compound & symmetry & system & method & remark & highest Γ-point phonon frequency [1/cm] \\
\hline
In3Al2P3As2 & R3m & at 3 GPa & PBE0 & without LO-TO splitting & 462 \\
Sr2PdGa3 & P-6m2 & - & SevenNet-0 (machine-learned potential) & without LO-TO splitting & 182 \\
KNaPb$_2$Br$_6$ & #146 & +0.8% uniaxial deformation along [1$\bar{1}$00] & r²SCAN & without LO-TO splitting & 145 \\
Au$_4$AgSn$_3$ & #25 & uniaxial [001] strain of +2%, laterally clamped & r²SCAN & without LO-TO splitting & 163 \\
MgAlSiN$_3$ & #4 & - & PET-MAD-S 1.6 (machine-learned potential) & without LO-TO splitting & 883 \\
ScTiMn4 & F-43m & -1% biaxial strain in the (111) plane & PET-OMat-S (machine-learned potential) & without LO-TO splitting & 352 \\
HfTaSi & #129 & - & GGA-PBEsol & without LO-TO splitting & 369 \\
CdHgTe2 & Pmn21 & at 1 GPa & r²SCAN & without LO-TO splitting & 153 \\
HfMnGa & #107 & - & GGA-PBEsol & without LO-TO splitting & 240 \\
CuSiAsSe & #160 & - & r²SCAN & without LO-TO splitting & 455 \\
TaNb3Se2 & P4mm & -3% biaxial strain in the (001) plane & HSE06+D3(BJ) & without LO-TO splitting & 282 \\
CoInSb & #216 & - & MACE-MPA-0 (machine-learned potential) & without LO-TO splitting & 159 \\